Calculated properties

Mn₂CrTiS₆ (R3, #146) by GGA-PBEsol (remark: not the ground state) -> density of states within about 0.2 eV of the Fermi level 0.608 states/eV per atom, spin polarisation near the Fermi level -50.27 %, largest spin moment on one atom 2.230 μB
WPd₃Cu₂ (P4/mmm, #123), +1% biaxial strain in the (001) plane by HSE -> density of states within about 0.2 eV of the Fermi level 0.398 states/eV per atom
Nb4Se3S5 (P3m1) by rVV10 (remark: without LO-TO splitting) -> top optical phonon 355 cm-1
BaAgPSe₄ (I-4, #82), on the lattice of BaAgPS4 by GGA-PBEsol (remark: doubtful: it relaxed to a cell whose proportions differ from the given one's by over 8%) -> computed band gap 1.0 eV